First-principles data

With r2SCAN+rVV10, we obtain for one He atom in CaMgSi2O6 glass (most favorable site in one cell, center to nearest glass atom 2.59 Å before insertion, shortest contact after insertion 2.60 Å for He–Ca, no thermal motion) (remark: a learned potential made the glass) a Bader topological charge of He of -0.02 e, a maximum atomic displacement of the glass of 0.03 Å and a deformation energy of the glass of 0.00 eV.
Calculations on one He atom in amorphous Sc2O3 (at one cell's bottleneck, in a ring of 4 Sc and 4 O atoms, centred 1.51 Å from the nearest atom of the undisturbed glass, closest contact He to Sc 2.15 Å, at the transition state) with r2SCAN+rVV10 (remark: a learned potential made the glass; bonds of the glass change; a lower path may be missing) yield a Bader topological charge of He of -0.05 e, a maximum atomic displacement of the glass of 1.03 Å, a deformation energy of the glass of 0.92 eV and a residual strain energy after gas removal of 0.08 eV.